Task: estimate the vdW-DF2 result for In [Im-3m].
Answer: density of states within about 0.2 eV of the Fermi level 0.581 states/eV per atom, mean Fermi velocity 10.80 10⁵ m/s, shear modulus (Hill average) 1.93 GPa, Young's modulus (Hill average) 5.57 GPa, elastic constant C11 18.99 GPa and elastic constant C12 16.04 GPa
Experiment gives In (A6, I4/mmm) a shear modulus of 3.68 GPa. Experiment gives In (tetragonal (tI2), I4/mmm) a Young's modulus of 10.6 GPa (298 K).

Q: What does DFT-PBEsol give for HfAc₂N₂Te₂ [I4/mmm] (remark: without LO-TO splitting)?
A: The highest zone-center phonon is 448 cm-1.

Task: estimate the WC result for In₃Ca [Pm-3m] (remark: doubtful).
Answer: density of states within about 0.2 eV of the Fermi level 0.473 states/eV per atom and mean Fermi velocity 8.354 10⁵ m/s

Q: What does WC give for AuSb₃O₆ [P2/m]?
A: The formation energy is -0.89 eV/atom.